Calculated properties

Calculations on substitutional Cu on the Ru site (next to 6 Ru and 8 V) in V2Ru3Zn (P4/mmm) (substitution level 1/12) with r2SCAN+SOC yield a DOS within ~0.4 eV of EF of 0.487 states/eV per atom. With DFT-PBEsol, we obtain for WAl4 (Cm) a DOS within ~0.4 eV of EF of 0.336 states/eV per atom. Calculations on SrMg2Au4Al (R-3m) with DFT-HSE06 yield a DOS within ~0.4 eV of EF of 0.305 states/eV per atom. Calculations on a neutral vacancy on the Hf sublattice (6-fold site) in Hf10PtSb5 (C2) (supercell of 32 atoms) with DFT-r2SCAN yield a DOS within ~0.4 eV of EF of 0.656 states/eV per atom. With HSE12, we obtain for CaIn2Bi (P4/mmm) a DOS within ~0.4 eV of EF of 0.368 states/eV per atom. Calculations on substitutional Nb on the Sc site in Mg6LaSc (P4/mmm) (substitution level 1/4) with r2SCAN+rVV10+SOC yield a DOS within ~0.4 eV of EF of 0.533 states/eV per atom. With optB88-vdW, we obtain for Sr5Au2Ag (Fmmm) a DOS within ~0.4 eV of EF of 0.613 states/eV per atom. With rVV10, we obtain for a neutral Ti vacancy in TiPt3S8 (P-3m1) (48-atom cell) a DOS within ~0.4 eV of EF of 0.272 states/eV per atom. With BEEF-vdW, we obtain for Pd2InF8 (C2/m) a DOS within ~0.4 eV of EF of 0.237 states/eV per atom. With r2SCAN+SOC, we obtain for a neutral Ge antisite on the Pd site in IrPdGe2 (Pmn21) (supercell of 32 atoms) a DOS within ~0.4 eV of EF of 0.262 states/eV per atom. Calculations on ZnCo11Al6Si12 (P31m) with r2SCAN-L yield a DOS within ~0.4 eV of EF of 0.250 states/eV per atom. Calculations on substitutional Cu on the Ni site (site 5 of 5) in Fe3Co2Ni5 (P3m1) (20% Cu substitution) with DFT-HSE06 yield a DOS within ~0.4 eV of EF of 0.458 states/eV per atom, a spin polarization near the Fermi level of -51.48 %, a cell spin magnetic moment of 16.61 Bohr magnetons and a largest atomic spin magnetic moment of 3.191 Bohr magnetons. Calculations on substitutional Ta on the Mo site in β-MoGe2 (I4/mmm) (substitution level 1/9) with DFT-HSE06 yield a DOS within ~0.4 eV of EF of 0.182 states/eV per atom. Calculations on substitutional Te on the Se site (site 1 of 2) in Pd3AgSe6 (R3) (substitution level 1/24) with DFT-HSE06 (remark: doubtful) yield a DOS within ~0.4 eV of EF of 0.334 states/eV per atom. Calculations on a neutral Pd-on-Hf antisite (next to 6 Hf, 4 Pd and 5 Si) in Hf3PdNiSi3 (Amm2) (48-atom cell) with r2SCAN+SOC yield a DOS within ~0.4 eV of EF of 0.411 states/eV per atom. Calculations on Br substituting for Se (site 5 of 5) in ZrPt3Se5Te3 (P3m1) (1 in 15) with DFT-r2SCAN yield a DOS within ~0.4 eV of EF of 0.353 states/eV per atom. With optB88-vdW, we obtain for substitutional P on the C site in Hf2CSb (R-3m) (substitution level 1/7) a DOS within ~0.4 eV of EF of 0.518 states/eV per atom. With DFT-HSE06, we obtain for CaGe2P2 (R-3m) a DOS within ~0.4 eV of EF of 0.080 states/eV per atom. With HSE12s, we obtain for substitutional Ge on the Si site in Pd5SnSi (P4/mmm) (substitution level 1/4) a DOS within ~0.4 eV of EF of 0.171 states/eV per atom. With optB86b-vdW, we obtain for a neutral vacancy on the Cu sublattice (site 1 of 3) in ZrCu7Al5 (C2) (supercell of 26 atoms) a DOS within ~0.4 eV of EF of 0.337 states/eV per atom. With GAM, we obtain for Mg2Sc2Ir4B (I4/mmm) a DOS within ~0.4 eV of EF of 0.300 states/eV per atom. Calculations on Sc3NbPd12 (P4/mmm) with v2-sregTM yield a DOS within ~0.4 eV of EF of 0.431 states/eV per atom. With DFT-PBEsol, we obtain for substitutional Ni on the Co site in MnCoSn4 (C2/m) (substitution level 1/4) a DOS within ~0.4 eV of EF of 0.605 states/eV per atom, a spin polarization near the Fermi level of -6.60 %, a cell spin magnetic moment of 1.861 Bohr magnetons and a largest atomic spin magnetic moment of 3.362 Bohr magnetons. With DFT-HSE06, we obtain for substitutional Co on the Cu site in HfTiAuCu (P4mm) (25% Co substitution) a DOS within ~0.4 eV of EF of 0.493 states/eV per atom.